{"compound": "clean monoclinic HfO2(001) surface", "system": "surface Hf atom (bonded to 4 O, and to C of the adsorbate; 0.8 Å below the adsorbate-free surface's top heavy atom) beside intact adsorbed C2H4, at a coverage of 0.95/nm²", "method": "r²SCAN on r²SCAN+rVV10 geometries", "remark": "the surface is metastable, as it has a lower form; a bond of the surface opens", "Bader charge of Hf (ground state) [e]": 2.48, "Bader charge of Hf (with the core hole, counting its charge) [e]": 2.58}
{"compound": "monoclinic gallium sesquioxide", "system": "defect pair of Hf incorporated on the Ga sublattice and interstitial O, charge +1, on the Ga site with 6 O at 1.94 to 2.07 Å and the O site with 3 Ga at 1.84 to 1.94 Å, atom: Hf with 7 O at 2.03 to 2.18 Å, part of the defect", "method": "r2SCAN", "Bader charge of Hf (ground state) [e]": 2.65}
{"compound": "amorphous SiO2 with 4.1 F atoms/nm²", "system": "Hf atom (bonded to 4 N, and to O of the surface) of intact adsorbed Hf(NEt2)4, at a coverage of 0.69/nm²", "method": "r²SCAN on r²SCAN+rVV10 geometries", "remark": "one small patch, and a learned potential made the glass; the surface is metastable, as it has a lower form", "Bader charge of Hf (ground state) [e]": 2.36, "Bader charge of Hf (with the core hole, counting its charge) [e]": 2.35, "adsorbate's gain of Bader electrons with the core hole (which overstates the charge transfer)": 0.11}
{"compound": "a-Al2O3 (7.2 OH/nm²)", "system": "Hf atom (in C16H41HfN4; bonded to 4 N, and to O of the surface) of reacted Hf(NEt2)4 (turned into C16H41HfN4 (with H from the slab, on O)), at a coverage of 0.45/nm²", "method": "r²SCAN on r²SCAN+rVV10 geometries", "remark": "one small patch, and a learned potential made the glass; the surface is metastable, as it has a lower form; other products may be lower", "Bader charge of Hf (ground state) [e]": 2.42, "Bader charge of Hf (with the core hole, counting its charge) [e]": 2.45, "adsorbate's gain of Bader electrons with the core hole (which overstates the charge transfer)": 0.21}
{"compound": "hexagonal molybdenum monocarbide", "space_group": "No. 187", "system": "vacancy-assisted Hf migration, occupying the Mo lattice site, associated with a missing Mo atom", "method": "r2SCAN", "Bader charge of Hf (in the lowest state) [e]": 1.93, "magnetic moment of Hf (in the lowest state) [μB]": 0, "relaxation volume (in the lowest state) [Å³]": 2.4, "shortest Hf-C distance (in the lowest state) [Å]": 2.23, "shortest Hf-Mo distance (in the lowest state) [Å]": 2.83}
{"compound": "W(110)/m-HfO2(010)/W(110) MIM stack", "system": "Hf atom (bonded to 5 O at 2.08 to 2.18 Å and 1 W at 3.15 Å; 4.3 Å from the defect's centre; 3.0 Å into the monoclinic HfO2(010) from the electrode's outer plane) at N on O's site (1.5 Å outside the electrode's outer plane) in a stack", "method": "r2SCAN", "remark": "one small model of the interface; atoms move off their sites", "Bader charge of Hf (ground state) [e]": 2.37, "gain of electrons on the atom with a core hole (in the bands within about 1 eV of the Fermi level)": 0.70}
{"compound": "TaSi2", "space_group": "P6222", "system": "Hf migration by the vacancy mechanism, on Ta's site, paired with a vacancy of Ta", "method": "r2SCAN", "Bader charge of Hf (in the lowest state) [e]": 1.38, "magnetic moment of Hf (in the lowest state) [μB]": 0, "relaxation volume (in the lowest state) [Å³]": -0.3, "shortest Hf-Si distance (in the lowest state) [Å]": 2.63, "shortest Hf-Ta distance (in the lowest state) [Å]": 3.21}
{"compound": "Si(100)-p(2×2) (clean, buckled dimers)", "system": "Hf atom (bonded to 4 N, and to 2 Si of the surface) of intact adsorbed Hf(NEtMe)4, at a coverage of 0.42/nm²", "method": "r²SCAN on r²SCAN+rVV10 geometries", "Bader charge of Hf (ground state) [e]": 2.25}